RPBE//rev-vdW-DF2 predicts that the (101) facet of PtSi (Pnma) (outer planes as cut: Si/Si/Si/Pt at depths of 0.0/0.8/1.5/1.6 Å, axes: 5.7 × 3.6 × 6.0 Å) (remark: not checked against measurements) has a surface energy (at mid-range chemical potentials) of 1.34 J/m2.
dielectric-dependent range-separated hybrid r2SCAN predicts that Sn adatom on free-standing monolayer SnO (remark: a further charge may be stable; a charge is only barely stable) has a most stable charge with Fermi level in mid gap of 0.00 e, a highest stable charge of 1 e and a lowest stable charge of -2 e.
rev-vdW-DF2 predicts that CH3C(O)CC(CH2)O* → CH3C(O)CC(CH)O* + H* on Ir(211) (remark: this method missed its lab check) has an activation barrier from the adsorbed reactant of 0.63 eV.
r2SCAN-D4//ωB97X-D3(BJ) gives the gas-phase dissociative electron attachment e⁻ + GaMe2(SH) → GaMe(SH)⁻ + CH3 (remark: not checked against measurements) a thermochemical threshold energy at 0 K of 1.38 eV.
GGA-PBEsol gives Mo-site Cu at an edge dislocation with b ∥ ⟨100⟩ in Mo (Im-3m) (slip vector ⟨100⟩ on (011), line sense along ⟨011⟩, one defect per 8.9 Å of dislocation length) a distance from Cu to its nearest atom (at the core) of 2.51 Å, a Löwdin charge of Cu (at the core) of 0.62 e, a distance of its best site from the core's centre of 1.7 Å and an excess Voronoi volume of its best site in the clean core of -6.2 %.
r²SCAN predicts that an O atom (bonded to 1 In and 2 Ga; 2.71 Å from the defect) at interstitial H (charge +1; as a hydroxyl; nearest metals Zn at 2.5 Å, Ga at 2.5 Å, In at 2.6 Å, In at 2.8 Å and In at 2.9 Å) in a-In–Ga–Zn–O with cation ratio In:Ga:Zn = 3:1:2 (remark: not checked against measurements; a learned potential made the glass; without the cell's charged background, about 0.2 eV higher per unit of positive charge; with the core hole its sign may differ) has an initial-state O 1s binding-energy shift (relative to its element's mean in the defect-free film) of 0.15 eV and an initial-state O 1s binding-energy shift (relative to the same atom without the defect) of -0.32 eV.
one-shot HSE06 on r2SCAN+rVV10 orbitals and geometries predicts that a freestanding Hf0.5Zr0.5O2 membrane with (111) faces and 5 cation layers, derived from the polar oIII polymorph (Pca2_1) (polarization along c, alternating Hf and Zr planes, 2 O replaced by NH per 45 Å² cell on each surface) (remark: not checked against measurements; sensitive to the arrangement of H) has a change in ionisation energy from the bare film (from the bulk band edge, mean of both faces) of -1.13 eV.
PBE0-D3(BJ) predicts that gaseous B(allyl)Me2 has a shortest B-C distance (centre to ligand) of 1.566 Å, a longest B-C distance (centre to ligand) of 3.669 Å, an intrinsic atomic orbital charge on the central B of 0.41 e and a Bader charge on the central B of 2.00 e.